Simulation summary

MnFe6Ga6 in Immm, orthorhombic, neutral Mn on the Ga site (Mn_Ga) (6-fold site), 26-atom simulation cell
functional: r2SCAN
electronic density of states near the Fermi level (within about 0.4 eV): 0.439 states/eV per atom
spin polarisation near the Fermi level: -20.07 %
total spin moment m_s of the cell: 35.75 Bohr magnetons
maximum local spin moment: 3.829 Bohr magnetons

UPdSb2 in P4/nmm, neutral antisite U on the Pd sublattice, 32-atom host supercell
functional: PBEsol
electronic density of states near the Fermi level (within about 0.4 eV): 1.755 states/eV per atom
spin polarisation near the Fermi level: -4.14 %
total spin moment m_s of the cell: 4.384 Bohr magnetons
maximum local spin moment: 2.242 Bohr magnetons

RuCu3Al8 in Pm-3m, cubic, Si on the Al site (Si_Al), sublattice concentration 1/32
functional: r2SCAN
electronic density of states near the Fermi level (within about 0.4 eV): 0.368 states/eV per atom

ZrCuGa in Pnma, orthorhombic
functional: HSE06
electronic density of states near the Fermi level (within about 0.4 eV): 0.511 states/eV per atom